- SiHI3 adsorbed on Si/Ti-terminated C54-TiSi2(131) (axes a < b < c): rev-vdW-DF2 (remark: this method missed its lab check; some starts fell apart, so it may be short-lived) surface binding energy of the adsorbate, E_b (negative if bound) -2.96 eV